Simulation summary

Task: estimate the r²SCAN result for Ba₂SrPb₂Nb₄O₁₅ (space group P3m1) (remark: doubtful: the cell and its end members may not have kept one structure).
Answer: energy of mixing from Ba3Pb2Nb4O15 and Sr3Pb2Nb4O15 in the P3m1 structure -1.406 meV/atom